Formula; Space group; System; Functional; Remark; Result
CdZnAlIn3O8; #160; -; r2SCAN+rVV10; doubtful; hole conductivity effective mass (directional harmonic mean) 1.335 m0
Cd2MgZn3Se6; #1; constrained to the Cd2MgZn3S6 lattice; HSEsol; -; calculated lowest direct bandgap 2.581 eV